## Sr2NiCu (space group R3m), (11-20) surface, 8.3 Å film
r2SCAN results
work function: 2.70 eV

## tetragonal AuZr8 (space group I4/mmm, tetragonal), (100) face, 19.1 Å slab
r2SCAN+SOC results
work function: 3.40 eV

## Ag3SiTe4 (space group I-42m), (100) surface, 15.4 Å film
r2SCAN results
work function: 4.53 eV

## tetragonal Ag4Ti (space group I4/m, tetragonal), (100) face, 12.8 Å slab
r2SCAN results
work function: 4.33 eV

## orthorhombic FePt3V2 (space group Cmmm, orthorhombic), (010) face, 17.0 Å slab
r2SCAN results
remark: not the ground state; doubtful: the cells may be in different spin or electronic states, so their differences needn't come from the stated change
work function: 4.67 eV

## Nb2WMo4 (space group Fmm2), (100) surface, 6.3 Å film
r2SCAN results
work function: 3.78 eV

## orthorhombic GdO4Sr2 (space group Pbam, orthorhombic), (100) face, 9.2 Å slab
PBEsol results
work function: 5.11 eV

## monoclinic Bi2In3Sr2 (space group C2/m, monoclinic), (110) face, 9.5 Å slab
optB88-vdW results
work function: 3.01 eV